First-principles data

r²SCAN run on amorphous In-Ga-Zn oxide (In:Ga:Zn = 2:1:2), 11 non-hydroxyl O atoms (those within 4 Å of the defect) at interstitial H (charge -1; as a hydroxyl; nearest metals In at 2.6 Å, Zn at 2.6 Å, Zn at 2.6 Å, In at 2.7 Å and In at 2.8 Å) (remark: not checked against measurements; a learned potential made the glass; it may ionize in a larger cell; metals trap two of the electrons, and in HSE06 such forms are almost never as stable as charge +1; without the cell's charged background, about 0.2 eV higher per unit of positive charge) finished: average initial-state O 1s core-level binding energy shift relative to the same atoms in the defect-free structure = -0.12 eV
r²SCAN run on amorphous InGaZnO_x (In/Ga/Zn molar ratio 4/1/1), 13 O atoms (those within 4 Å of the defect) at an O vacancy holding one H (charge +1; as H on metal; the missing O was bonded to 2 In, 1 Ga and 1 Zn; nearest metals Ga at 1.6 Å, Zn at 2.1 Å, In at 2.4 Å, In at 2.5 Å and Ga at 3.2 Å) (remark: not checked against measurements; a learned potential made the glass; without the cell's charged background, about 0.2 eV higher per unit of positive charge) finished: average initial-state O 1s core-level binding energy shift relative to the same atoms in the defect-free structure = 0.08 eV
r²SCAN run on amorphous gallium zinc oxide with an atomic Ga:Zn ratio of 5:1, 15 O atoms (those within 4 Å of the defect) at an O vacancy holding one H (charge -1; as H on metal; the missing O was bonded to 3 Ga; nearest metals Ga at 1.6 Å, Ga at 1.7 Å, Ga at 2.2 Å, Ga at 3.2 Å and Ga at 3.3 Å) (remark: not checked against measurements; a learned potential made the glass; metals trap two of the electrons; without the cell's charged background, about 0.2 eV higher per unit of positive charge) finished: average initial-state O 1s core-level binding energy shift relative to the same atoms in the defect-free structure = -0.07 eV